Simulation summary

When an In atom (bonded to 4 O and 1 H; to 5 O without the defect; 2.35 Å from the defect) at an O vacancy holding one H (charge +1; as H on metal; the missing O was bonded to 1 In, 2 Ga and 1 Zn; nearest metals Ga at 1.7 Å, In at 2.5 Å, Ga at 2.6 Å, Zn at 2.7 Å and Ga at 3.4 Å) in low-density a-InGaZnO₄ model with ρ = 5.53 g·cm⁻³ is calculated with HSE06 on r2SCAN geometries (remark: such values missed their lab check, which had only other elements; a learned potential made the glass), the quadrupole coupling C_Q of ¹¹⁵In is -249 MHz.